At the r²SCAN with spin–orbit coupling level, conduction-band electrons in anduoite (As2Ru) (remark: The undoped crystal's own electrons and holes change the coefficient by 10 μV/K or more up to 10¹⁸ per cm³ at 600 K and up to 10¹⁹ at 900 K, and the second set's often at heavier doping and lower temperature too. Those values hang on the gap, and on giving electrons and holes the same relaxation time. r2SCAN usually makes a gap too narrow. HSE06 gives these bands a gap of 0.97 eV) shows a Seebeck coefficient at 900 K (doping 1e+18 per cm³) of -5 μV/K, a Seebeck coefficient at 900 K (doping 1e+19 per cm³) of -194 μV/K, a Seebeck coefficient at 900 K (doping 1e+20 per cm³) of -302 μV/K and a Seebeck coefficient at 900 K (doping 1e+21 per cm³) of -149 μV/K.

According to r²SCAN with spin–orbit coupling, conduction-band electrons in InO8P2Y (I-4m2) has a Seebeck coefficient at 900 K (doping 1e+18 per cm³) of -562 μV/K, a Seebeck coefficient at 900 K (doping 1e+19 per cm³) of -366 μV/K, a Seebeck coefficient at 900 K (doping 1e+20 per cm³) of -181 μV/K and a Seebeck coefficient at 900 K (doping 1e+21 per cm³) of -66 μV/K.

At the r²SCAN with spin–orbit coupling level, free holes in CdDy2Ge2 (P4/mbm) (remark: The undoped crystal's own electrons and holes change the coefficient by 10 μV/K or more up to 10²¹ per cm³ at 300 K, up to 10²¹ at 600 K and up to 10²¹ at 900 K, and the second set's often at heavier doping and lower temperature too. Those values hang on the overlap, and on giving electrons and holes the same relaxation time. r2SCAN can close a real gap. In the DFT code and without spin-orbit coupling, HSE06 gives these bands no gap) shows a Seebeck coefficient at 900 K (doping 1e+18 per cm³) of 6 μV/K, a Seebeck coefficient at 900 K (doping 1e+19 per cm³) of 6 μV/K, a Seebeck coefficient at 900 K (doping 1e+20 per cm³) of 6 μV/K and a Seebeck coefficient at 900 K (doping 1e+21 per cm³) of 7 μV/K.

According to HSE06 with spin–orbit coupling, conduction-band electrons in kaolinite (Al2H4O9Si2) has a Seebeck coefficient at 900 K (doping 1e+18 per cm³) of -543 μV/K, a Seebeck coefficient at 900 K (doping 1e+19 per cm³) of -346 μV/K and a Seebeck coefficient at 900 K (doping 1e+20 per cm³) of -163 μV/K.